[HSE06+D3] SbS2 (space group C2/m, monoclinic): computed energy band gap = 1.81 eV
[HSE06+D3] Sb2Se2Te (space group R-3m, rhombohedral): computed energy band gap = 0.82 eV
[HSE06] Sc2OS2 (space group P4/nmm), +1.2% biaxial strain in the (001) plane: computed energy band gap = 0.66 eV
[HSE12s] LaPd2SbAs (space group P4/nmm, tetragonal): computed energy band gap = 0.00 eV
[HSE06+D3] Mg2Al2Se5 (space group P-3m1), +4.5% shear strain between [1-100] and [0001]: computed energy band gap = 2.19 eV
[vdW-DF2] NbAu3 (space group Pmmn, orthorhombic): computed energy band gap = 0.00 eV
[rev-vdW-DF2] Mo2SSe3 (space group P3m1), +3% biaxial strain in the (0001) plane: computed energy band gap = 0.33 eV
[HISS] CoIn6 (space group P4/mmm, tetragonal), +1% [100] uniaxial strain: computed energy band gap = 0.00 eV
[sX-LDA] Cs2SiF6 (space group Fm-3m), -1% biaxial strain in the (111) plane: computed energy band gap = 9.35 eV
[HSE06] Al2Te3 (aluminum telluride) (space group I4_1md, tetragonal): computed energy band gap = 2.44 eV [expt.: Al2Te3 (phase not stated): band gap 2.5 eV]
[evGW0@r2SCAN] Zn6STe5 (space group P3m1, trigonal): computed energy band gap = 1.73 eV
[HSE06] Y3Si2C2 (space group I4/mmm, tetragonal): computed energy band gap = 0.00 eV